1. Cu2Pt9Ta (P4/mmm), Nb at the Ta position, 1 out of 4: N12 (remark: doubtful: it includes the strain energy of another functional's geometry) ΔE_sub 0.19 eV